DFT (r2SCAN) gives RhIr2Cu in P4mm a reflectivity for light of wavelength 450 nm of 72 %, a reflectivity for light of wavelength 550 nm of 76 %, a reflectivity for light of wavelength 633 nm of 76 % and a reflectivity for light of wavelength 650 nm of 77 %.

DFT (r2SCAN) predicts that Li3PdGa3O8 in R-3m has a hole effective mass in the ab plane of 3.0 m0 and a hole eff. mass (c direction) of 3.1 m0.